rhombohedral CdSnAs<sub>2</sub> [R3m, #160] / LDA / N(E) within ~0.2 eV of E<sub>F</sub> 0.180 states/eV per atom / Fermi-surface average of v<sub>F</sub> 4.095 10⁵ m/s
orthorhombic FeCoCr<sub>4</sub>O<sub>8</sub> [Imm2, #44] / PBE+U / magnetic moment per atom 0.1 μB/atom